A V_P⁰ center in CsZn4P2As in P4/mmm, No. 123 (32-site supercell) was studied in GGA-PBEsol (remark: doubtful: the moment doesn't fit the electron count, so bands are partly filled on this k-mesh), where its net spin moment of the cell equals 0.778 μB and its largest spin moment on one atom equals 0.052 μB.

A (110)-cut slab of AgBSe2 (about 8 Å thick, orientation given in the ordered crystal's axes, with tellurium in place of the outermost selenium) was studied in r²SCAN, where its electron affinity equals 3.8 eV.

InSnSe3 in P-1 was studied in DFT-LDA (remark: doubtful: the average over energy may be far from the value at the Fermi level itself, and can even change the other way), where its density of states within about 0.4 eV of the Fermi level equals 0.224 states/eV per atom.

Within HSE, a Zn_Cd center (next to 3 S and 3 Se) in PbCd4S3Se2 in C2/m, No. 12 (substituted fraction x = 1/12) is found to have a lattice constant a of 13.27 Å, a lattice constant b of 3.983 Å, a lattice constant c of 9.811 Å, a mean distance from the doped site to its 6 nearest neighbours of 2.769 Å and a change in volume per atom of -0.190 %.